First-principles data

VSi2 (P6222), S trapped at a vacancy of Si | RPBE on rescaled r2SCAN geometries (remark: not checked against measurements) | log10 of the vacancies per host atom needed to trap half of the S (100 °C): -87.3 | log10 of the vacancies per host atom needed to trap half of the S (400 °C): -48.7 | log10 of the vacancies per host atom needed to trap half of the S (800 °C): -30.8
RuAl (Pm-3m), Cu_Ru-N_i pair, CsCl-type structure, 108-site supercell, separation 3.72 Å, 1 shared host neighbour, N with 2 Al and 4 Ru neighbours | DFT-r2SCAN (remark: not checked against measurements) | binding energy (positive if they attract): -0.107 eV